Calculations on hexagonal ZnS(10-10) (13.1 Å thick film) with HSE06@PBE yield an EA of 3.31 eV. In the lab, ZnS (cubic, F-43m) shows an electron affinity of 3.9 eV (298 K).
With PET-MAD-S 1.6 (machine-learned potential), we obtain for an atomically thin sheet of NbS2 a largest normal-mode wavenumber at the simulation cell's Brillouin-zone center of 361.4 cm⁻¹.